Computed values

| Crystal | Symmetry | Method | Result |
|---|---|---|---|
| IrPt3B2 | #12 | r2SCAN | electrons per atom (filled shells, Ir 5d) 7.9; band centre from the Fermi level (filled shells, Ir 5d) -3.85 eV; electrons per atom (filled shells, Pt 5d) 8.9; band centre from the Fermi level (filled shells, Pt 5d) -3.89 eV; electrons per atom (filled shells, B 2p) 2.5; band centre from the Fermi level (filled shells, B 2p) -5.66 eV |
| Sc2TiInC | #123 | r2SCAN | electrons per atom (filled shells, In 5p) 2.8; band centre from the Fermi level (filled shells, In 5p) -1.96 eV; electrons per atom (filled shells, C 2p) 3.5; band centre from the Fermi level (filled shells, C 2p) -2.98 eV |
| Cs2SbI5 | #107 | r²SCAN+rVV10 | electrons per atom (filled shells, Cs 5p) 6.0; band centre from the valence band top (filled shells, Cs 5p) -7.61 eV; electrons per atom (filled shells, Sb 5s) 1.9; band centre from the valence band top (filled shells, Sb 5s) -8.24 eV; electrons per atom (filled shells, Sb 5p) 2.5; electrons per atom (filled shells, I 5p) 5.4 |
| Na2ThGeSe4 | #10 | r²SCAN+rVV10 | electrons per atom (filled shells, Se 4p) 4.7; band centre from the valence band top (filled shells, Se 4p) -2.19 eV |
| CuSO4 (copper sulfate) | #11 | r²SCAN+U+rVV10 | electrons per atom (filled shells, Cu 3d) 9.2; band centre from the valence band top (filled shells, Cu 3d) -2.96 eV; electrons per atom (filled shells, S 3p) 1.2; band centre from the valence band top (filled shells, S 3p) -6.49 eV; electrons per atom (filled shells, O 2p) 4.9; band centre from the valence band top (filled shells, O 2p) -3.37 eV |
| LaNiSi3 | #107 | r2SCAN | electrons per atom (filled shells, La 5d) 2.4; band centre from the Fermi level (filled shells, La 5d) -3.72 eV; electrons per atom (filled shells, La 4f) 0.3; band centre from the Fermi level (filled shells, La 4f) -2.01 eV; electrons per atom (filled shells, Ni 3d) 8.9; band centre from the Fermi level (filled shells, Ni 3d) -2.79 eV |
| Tl2AgHg2Br8 | #12 | r²SCAN+rVV10 | electrons per atom (filled shells, Tl 6s) 2.0; band centre from the Fermi level (filled shells, Tl 6s) -4.00 eV; electrons per atom (filled shells, Tl 6p) 0.8; electrons per atom (filled shells, Ag 4d) 9.6; band centre from the Fermi level (filled shells, Ag 4d) -3.77 eV; electrons per atom (filled shells, Hg 5d) 9.9 |
| Ac3V2N6 | I4/mmm | r2SCAN | electrons per atom (filled shells, Ac 6d) 1.3; band centre from the Fermi level (filled shells, Ac 6d) -3.73 eV; electrons per atom (filled shells, Ac 5f) 0.4; band centre from the Fermi level (filled shells, Ac 5f) -3.33 eV; electrons per atom (filled shells, V 3d) 3.1; band centre from the Fermi level (filled shells, V 3d) -4.08 eV |
| Rh4PtZn2Ga | #123 | r2SCAN | electrons per atom (filled shells, Ga 4s) 1.2; band centre from the Fermi level (filled shells, Ga 4s) -7.61 eV; electrons per atom (filled shells, Ga 4p) 2.4; band centre from the Fermi level (filled shells, Ga 4p) -4.21 eV |
| SrCu10In | Pmmm | r2SCAN | electrons per atom (filled shells, Cu 3d) 9.8; band centre from the Fermi level (filled shells, Cu 3d) -3.08 eV; electrons per atom (filled shells, In 5s) 1.4; band centre from the Fermi level (filled shells, In 5s) -5.55 eV; electrons per atom (filled shells, In 5p) 2.5; band centre from the Fermi level (filled shells, In 5p) -3.55 eV |
| C6H8Cl2N4S2 | P21/c | r²SCAN+rVV10 | electrons per atom (filled shells, C 2p) 2.5; band centre from the valence band top (filled shells, C 2p) -6.40 eV; electrons per atom (filled shells, H 1s) 0.5; band centre from the valence band top (filled shells, H 1s) -8.46 eV; electrons per atom (filled shells, N 2p) 3.8; band centre from the valence band top (filled shells, N 2p) -7.01 eV |
| Rb3Ti2Br9 | #36 | r²SCAN+U+rVV10 | electrons per atom (filled shells, Rb 4p) 6.0; band centre from the valence band top (filled shells, Rb 4p) -10.48 eV; electrons per atom (filled shells, Ti 3d) 2.5; band centre from the valence band top (filled shells, Ti 3d) -2.30 eV; electrons per atom (filled shells, Br 4p) 5.5; band centre from the valence band top (filled shells, Br 4p) -2.63 eV |